Calculated properties

crystal  symmetry  case  method  computed bandgap energy [eV]
rhombohedral In2GaAl2P5  R3m  +1.2% uniaxial strain parallel to [1-100]  r²SCAN+rVV10  1.4